GeClF2 in I4/mcm / r2SCAN+rVV10 / formation energy from the elements: -1.76 eV/atom
V2F5 in C2/c / r²SCAN / formation energy from the elements: -3.14 eV/atom
ordered Ge0.5Si0.5O2 in P2/c / r²SCAN / formation energy from the elements: -2.30 eV/atom
Si2As in R-3m / r2SCAN+rVV10 / formation energy from the elements: -0.05 eV/atom
GaCo6P2 in P-62m / r²SCAN / formation energy from the elements: -0.17 eV/atom
LiNaKAs in R3m / r²SCAN / formation energy from the elements: -0.57 eV/atom
Sn4Ag8La in I4/mcm / r²SCAN / formation energy from the elements: -0.13 eV/atom
NiZn2SeO6 in C2/c / r2SCAN+U / formation energy from the elements: -1.24 eV/atom
AlCu2O3 in Pmmn / r2SCAN+U+rVV10 / formation energy from the elements: -1.62 eV/atom
Pb2SnGeTe4 in Cm / HSE / formation energy from the elements: -0.30 eV/atom
HfSe in P-6m2 / r²SCAN / formation energy from the elements: -1.33 eV/atom
ScSi in I41/amd / r²SCAN / formation energy from the elements: -0.84 eV/atom